| crystal | symmetry | case | method | remark | result |
|---|---|---|---|---|---|
| Mn2CoNi | C2/m, #12 | - | BLYP | doubtful: it includes the strain energy of another functional's geometry | energy of mixing from MnCo and MnNi in the Pmma structure 14.55 meV/atom |
| HfAgGe2 | P4/nmm, #129 | - | PBEsol | - | density of states within about 0.2 eV of the Fermi level 0.391 states/eV per atom; shear modulus (Hill average) 65.86 GPa; Young's modulus (Hill average) 168.0 GPa; elastic constant C11 198.5 GPa; elastic constant C12 107.9 GPa; elastic constant C13 85.94 GPa |
| AgCu2PS4 | Pmn2_1, #31 | Te_{Cu} center, 1 out of 8 | r2SCAN | - | calculated widest gap near the Fermi level 1.225 eV; calculated gap between filled and empty levels 0.188 eV |
| Cu2ZnSnS4 | I-42m, #121 | Lu_{Sn} center, 1 out of 4 | PET-OMAD-S (machine-learned potential) | - | substitution energy -2.61 eV |
| Mg6Y2Zr | P6/mmm, #191 | - | WC | - | lowest optical phonon at the zone centre (negative if imaginary) 84.70 cm⁻¹ |
| La2NbO5 | I4/m, #87 | V_{O} (q = 0) center (next to 1 Nb), 32 atoms/cell | PBEsol | doubtful: the moment doesn't fit the electron count, so bands are partly filled on this k-mesh | calculated widest gap near the Fermi level 0.762 eV; calculated gap between filled and empty levels 0.000 eV |
| SrScAs | P4/nmm, #129 | (100) facet, film 14.9 angstroms in thickness | r2SCAN | - | density of states within about 0.2 eV of the Fermi level 0.757 states/eV per atom |
| Zr2Ni2Sb | - | (100) film, about 10 Å thick (on the ordered crystal's own axes), with Au for the outermost Ni | PBEsol | - | density of states within about 0.2 eV of the Fermi level 0.630 states/eV per atom |